Simulation summary

formula, symmetry, system, functional, remark, result
Fe3Se4S2, Pm, -, r²SCAN, -, computed band gap 0.82 eV
AuTi5N4, R-3m, -, r²SCAN, -, shear modulus 126 GPa; Young's modulus 321 GPa
Sc3SiN, P4/mbm, (100) slab, r²SCAN, -, surface energy 1.42 J/m²
Sm2ZrS5, Pnma, -, r2SCAN+rVV10, -, energy of the cheapest swap of two unlike atoms 1.43 eV
ordered ZnTe0.5Se0.5, R3m, silver interstitial (Ag_i), r2SCAN+rVV10, -, volume that one added Ag atom takes up 19.1 Å³
BaBe3O4, P-62c, (10-12) slab, r²SCAN, -, surface energy 1.25 J/m²
gold(III) phosphate, C2/c, "face: (1 1 -1), atoms: as cut", a search for surface states (r2SCAN), -, computed gap at the face 0.21 eV
MgHg2Cd2Se5, I-4m2, -, G0W0 from r2SCAN (with r2SCAN's spin-orbit coupling added), -, computed least direct gap by G0W0 with spin-orbit coupling 0.98 eV; computed excess of the least direct gap over the band gap by G0W0 with spin-orbit coupling 0.00 eV
Mg3Al4Mo(HPO4)4(PO4)4·8H2O, P1, -, PBE0, -, volume 10.3 Å³ per atom
Lu2Re3Si5, P4/mnc, -, r²SCAN, -, shear modulus 94 GPa; Young's modulus 240 GPa
SrY2Se4, Pnma, -, HSE, -, computed least direct gap 2.26 eV
YZr2N2, Immm, "neutral nitrogen vacancy (VN), N-rich limit", r²SCAN, -, formation energy 4.42 eV
GaAl3Sb4, P-43m, -, "the study of doping limits (r2SCAN+rVV10, against HSE06's band edges)", -, n-type doping limit below the conduction-band bottom -0.43 eV; p-type doping limit above the valence-band top -0.56 eV
Ba3Ge2N2, P21/m, -, r²SCAN, -, shear modulus 23 GPa; Young's modulus 60 GPa
HfNi3Ge2, C2/m, -, r²SCAN, -, volume 13.7 Å³ per atom
SrMg2(PO4)2, P-3, no spin, PBE0, -, volume 14.4 Å³ per atom
Hf5CuSb3, P63/mcm, -, r2SCAN+rVV10, -, formation energy -0.58 eV per atom
CuInSnSe4, I-4, (101) slab, r²SCAN, may be polar, surface energy 0.46 J/m²
ScAgPo2, P3m1, -, r2SCAN+rVV10, -, volume 31.4 Å³ per atom
Ti3CrCo2, Cmmm, (010) slab, r²SCAN, -, adsorption energy of H by r2SCAN -0.91 eV; adsorption energy of OH by r2SCAN -2.098 eV; adsorption energy of H less that of OH by r2SCAN 1.19 eV
KMg2Cd2As3, R-3m, (10-14) surface, r²SCAN, "on (10−14), N next to Mg, H to As", energy of NH3's fragments side by side in r2SCAN -0.03 eV
Ag2HgGeSe4, I-4, -, r2SCAN+rVV10, -, density 6.39 g/cm³; energy above competing phases 16 meV/atom; cohesive energy 2.97 eV/atom
Rh3Sn2, P-3m1, -, r²SCAN, -, bulk modulus 161 GPa
MgBeO2, I-42d, (102) surface, r²SCAN, -, surface energy 1.40 J/m²
YScIn, P63/mmc, -, r2SCAN+rVV10, -, largest atomic moment 0.28 μB; magnetisation 0.13 T; size of the spin polarisation at Fermi level 70 %; lead of parallel spins over the best other order 9 meV per magnetic atom
Sr5B4TeO14, P4/mnc, -, r²SCAN, -, density 4.57 g/cm³; energy above competing phases -3 meV/atom; cohesive energy 5.93 eV/atom
NiAuIn2, Fm-3m, -, r²SCAN, -, bulk modulus 111 GPa
Y6MnBi2, P-62m, -, r²SCAN, -, density 6.35 g/cm³; energy above competing phases -51 meV/atom; cohesive energy 4.19 eV/atom; states at Fermi level 0.30 per eV per atom
Sc2FeGa8, P4/mmm, (112) slab, r²SCAN, -, surface energy 1.08 J/m²
aluminum arsenide, -, -, r2SCANh, -, net magnetic moment 0.00 μB per atom
ordered BaZr0.75Ti0.25O3, R3m, spin-restricted, r2SCANh, -, density 6.19 g/cm³
BiAsTeSe2, R3m, -, HSE, -, computed band gap 0.69 eV